First-principles data

reaction Ru(cyclo[CH2CHCHCHCHCH])* → Ru* + cyclo[CH2CHCHCHCHCH]* on Ru(0001) precovered with 9.8 O per nm², 1.02 nm² cell
functional: RPBE//rev-vdW-DF2
remark: this method puts whole depositions too far uphill; the layer rearranges into a higher form than its reference, and a lower one may exist; an adsorbed state may be short-lived
reaction energy with each species adsorbed separately: 1.94 eV

Mo(110) surface, no adsorbates or surface termination groups, reaction SiH2Cl* → SiH2* + Cl* (further dissociation; following SiH2Cl2 → SiH2Cl* + Cl*; the grafted Si is bonded to three Mo of the surface), 1.12 nm² cell
functional: rev-vdW-DF2//r²SCAN+rVV10
remark: not checked against measurements
E_rxn: -0.51 eV
E_rxn to the product, at the best site located: -0.89 eV